First-principles data

rev-vdW-DF2//r2SCAN+rVV10 predicts that AlMe2Cl adsorbed on α-cristobalite SiO2(101) with 2.4 OSiMe3 and 2.4 OH per nm² (molecular adsorbate, areal density 0.61 nm⁻²) (remark: not checked against measurements; distant slab atoms move, so it may depend on the cell's size; one of several forms of this termination; counts from the monomer, though the vapour can be largely dimers) has an adsorption energy (negative if bound) of -0.99 eV.